First-principles data

crystal & space group & system & method & magnetic moment [μB per atom] \\
\hline
Sn2VSe6 & - & sheet & BLYP & 0.10 \\
Al$_5$CoW$_2$ & P4/mmm, No. 123 & - & DFT (PBE) & 0.20 \\
PtFe$_2$Mn & Pmm2, No. 25 & +3% uniaxial strain along [010] & DFT (PBE) & 2.35 \\
CoFe3B4 & Pm & -2.4% biaxial strain in the (010) plane & DFT (PBE) & 0.40 \\